Simulation summary

When Zn on Si's site next to Zn on Si's site in diamond cubic Si [Fd-3m] (charge +1, spin 1/2, about C2h symmetry, nucleus: Si with 3 Si at 2.33 to 2.36 Å and 1 Zn at 2.41 Å, 4.05 Å from the atom with the most spin, mean of 4 alike) is calculated with r²SCAN on HSE06 geometries (remark: probably depends on the cell's size; sensitive to the k-mesh), the N↑ − N↓ in the atom's Voronoi cell is 0.029 electrons.